Computed values

1. Si$_3$Ge:Tl (P-4m2, 4.17% of Si sites, [Tl] = 1.5×10²¹ cm⁻³), ordered alloy, charge-neutral dopants repeated periodically, Si_2Ge_2-coordinated site, cell at the pristine-host r2SCAN lattice, site symmetry mm2 (C2v): DFT-r2SCAN (remark: not checked against measurements; another form is close in energy, and other methods may prefer it) average Tl nearest-neighbor distance 2.558 Å, smallest interatomic separation between Tl and its nearest neighbors (NN) 2.531 Å, maximum nearest-neighbor (NN) distance d$_{max}$ of Tl 2.584 Å, displacement of the Tl atom from its ideal lattice site 0.04 Å, mean NN distance d$_{NN}$ of the replaced atom (undoped host) 2.379 Å, mean linear strain ε$_{lin}$ if the fixed-cell constraint were released 0.644 %